one-shot HSE06 on r²SCAN+rVV10 orbitals and geometries gives a polar o-phase (Pca21) HfO₂ (001) film with 3 layers of metal ions and vacuum on both sides (polar along c, both faces bare) (remark: this method missed its lab check; it may have no barrier to the lower form; only metastable; the k-mesh can miss a band edge) an ionisation energy (from the bulk band edge, polarization's positive face) of 7.11 eV and an ionisation energy (from the bulk band edge, polarization's negative face) of 9.73 eV.

one-shot HSE06 on r²SCAN+rVV10 orbitals and geometries predicts that a vacuum-separated Hf₀.₅Zr₀.₅O₂ (100) slab containing 8 cation planes and constructed from the antipolar orthorhombic structure (space group Pbca) (10.0 x 5.2 x 5.1 Å reference cell for hkl, interleaved Hf and Zr planes, uncovered surfaces) (remark: not checked against measurements; the k-mesh can miss a band edge) has an ionisation energy (mean of both faces) of 8.15 eV, an electron affinity (mean of both faces) of 2.81 eV and a calculated band gap (counting any surface states) of 5.3 eV.

one-shot HSE06 on r²SCAN+rVV10 orbitals and geometries predicts that free-standing ZrO₂(111) (cubic P4̄3m parent phase, thickness of 4 cation layers) (pristine surface, fixed symmetry) (remark: not checked against measurements; keeps its phase only while its symmetry is held; the k-mesh can miss a band edge) has an ionisation energy (face with the higher vacuum level) of 7.79 eV, an ionisation energy (face with the lower vacuum level) of 7.73 eV, an electron affinity (face with the higher vacuum level) of 2.39 eV, an electron affinity (face with the lower vacuum level) of 2.33 eV and a calculated band gap (counting any surface states) of 5.4 eV.